r2SCAN gives Au<sub>2</sub>AgPdCa<sub>4</sub> (space group R-3m, no. 166) a Ca 3d PDOS at E<sub>F</sub> (states/eV/Ca atom) of 0.75, a Pd 4d PDOS at E<sub>F</sub> (states/eV/Pd atom) of 0.11, an Ag 4d PDOS at E<sub>F</sub> (states/eV/Ag atom) of 0.026 and an Au 5d PDOS at E<sub>F</sub> (states/eV/Au atom) of 0.044.
r2SCAN gives Mo<sub>5</sub>W<sub>5</sub>V<sub>2</sub> (space group C2/m, no. 12) a real permittivity ε′ at 633 nm of -0.21 and an imaginary part of the relative permittivity at 633 nm of 27.
r²SCAN+rVV10 predicts that LaBaS<sub>2</sub> (space group R-3m, no. 166) has a L* value of 36, a CIELAB a* of 5, a CIELAB b* of 10 and a CIELAB chroma C* of 11.
HSE06 gives LiSb3O8 (space group P21/c) a calculated energy band gap of 3.04 eV.
r²SCAN with spin–orbit coupling gives C<sub>6</sub>H<sub>6</sub>CdCl<sub>2</sub>N<sub>4</sub> (space group P2<sub>1</sub>/c, no. 14) a VB spin splitting of 0.00 meV, a spin-splitting parameter α of the valence band of 0.00 eV Å, a conduction-band spin splitting of 0.00 meV and a conduction-band spin-splitting coefficient α of 0.00 eV Å.
r2SCAN gives TiPt3Cu2 (space group Cmmm) a B<sub>0</sub> of 221 GPa.
r2SCAN gives Rb<sub>2</sub>O<sub>2</sub>H<sub>2</sub>SeCl<sub>4</sub> (space group Cmc2<sub>1</sub>, no. 36) a B<sub>0</sub> of 15 GPa.
r2SCAN predicts that Ga<sub>3</sub>Y<sub>5</sub> (space group C2/m, no. 12) has a μ_0M_s of 0.023 T and a Fermi-level spin polarization of 7 %.